{"formula": "(110) zincblende AlP surface", "case": "d_slab = 7.7 Å", "xc": "DFT-r2SCAN", "IP [eV]": 6.0}
{"formula": "tetragonal BiOI", "sg": "P4/nmm", "case": "sheet, 3 layers", "xc": "r²SCAN+D3(BJ)", "IP [eV]": 6.6}
{"formula": "(11-20) wurtzite MgSe surface", "sg": "P63mc, hexagonal", "case": "d_slab = 4.2 Å", "xc": "PW91", "IP [eV]": 6.4}
{"formula": "(010) marcasite-type OsP2 surface", "case": "d_slab = 8.8 Å", "xc": "AM05", "IP [eV]": 5.1}
{"formula": "marcasite-type RuTe2", "sg": "Pnnm", "case": "(010) surface, 6.4 Å film", "xc": "HSE06@PBE", "IP [eV]": 5.1}
{"formula": "(11-20) TlBiSe2 surface", "sg": "R-3m, rhombohedral", "case": "d_slab = 10.8 Å", "xc": "HSE03", "IP [eV]": 4.6}
{"formula": "LaCuOS", "sg": "P4/nmm", "case": "(100) surface, 8.0 Å film", "xc": "r²SCAN+D4", "IP [eV]": 4.1}
{"formula": "cassiterite (SnO2)", "case": "(001) surface, d_slab = 6.5 Å", "xc": "r²SCAN+rVV10", "IP [eV]": 7.2, "observed": "SnO2 (P42/mnm): ionisation energy = 8.6 eV"}
{"formula": "(11-20) CdHgSeTe surface", "sg": "R3m, rhombohedral", "case": "d_slab = 8.9 Å", "xc": "DFT-PBE", "IP [eV]": 5.2}
{"formula": "tetradymite-type Sb2SeTe2", "sg": "R-3m", "case": "sheet, 2 layers", "xc": "PBEsol+D3", "IP [eV]": 4.6}
{"formula": "(11-20) CuPt-ordered AlGaAs2 surface", "sg": "R3m, rhombohedral", "case": "d_slab = 10.0 Å", "xc": "DFT-PBE", "IP [eV]": 5.1}
{"formula": "CsRb3IrCuC4", "sg": "P3m1", "case": "(11-20) surface, 5.5 Å film", "xc": "DFT-HSE06", "IP [eV]": 1.4}
{"formula": "GeSi2N4", "sg": "P21/m", "case": "(010) surface, 4.4 Å film", "xc": "DFT-PBE", "IP [eV]": 6.0}
{"formula": "altaite (PbTe)", "case": "(001) surface, d_slab = 9.8 Å", "xc": "DFT-HSE06", "IP [eV]": 4.9, "observed": "PbTe (Fm-3m): ionisation energy = 5 eV (sum of gap and electron affinity)"}
{"formula": "beta-TaNO", "sg": "P21/c", "case": "(001) surface, 7.7 Å film", "xc": "DFT-PBE", "IP [eV]": 6.8}
{"formula": "(100) K2S3 surface", "sg": "Cmc21, orthorhombic", "case": "d_slab = 3.6 Å", "xc": "PBE0@PBE", "IP [eV]": 5.9}
{"formula": "r-BN", "case": "ultrathin sheet, 2 layers thick", "xc": "MS2", "remark": "doubtful", "IP [eV]": 5.9}
{"formula": "HfO2", "sg": "P42/nmc", "case": "(100) surface, 7.1 Å film", "xc": "DFT-PBE", "IP [eV]": 6.0}
{"formula": "(001) ZnP2O6 surface", "sg": "C2/c, monoclinic", "case": "d_slab = 4.7 Å", "xc": "PBE0@PBE", "IP [eV]": 10.0}
{"formula": "MoSeTe", "sg": "P63mc, hexagonal", "case": "ultrathin sheet, 1L", "xc": "r²SCAN+rVV10", "remark": "doubtful", "IP [eV]": 5.8}
{"formula": "alpha-cristobalite SiO2", "sg": "P41212", "case": "(100) surface, 7.5 Å film", "xc": "DFT-PBE", "IP [eV]": 8.2, "observed": "SiO2 (amorphous): ionisation energy = 9.4 eV"}
{"formula": "(100) InGa4As5 surface", "sg": "Imm2, orthorhombic", "case": "d_slab = 8.3 Å", "xc": "PBE+D3(BJ)", "IP [eV]": 4.9}
{"formula": "CdI2-type MgI2", "case": "ultrathin sheet, 3 layers thick", "xc": "DFT-r2SCAN", "IP [eV]": 6.7}
{"formula": "BaAgAs", "sg": "P63/mmc", "case": "(11-20) surface, 4.6 Å film", "xc": "DFT-r2SCAN", "IP [eV]": 3.4}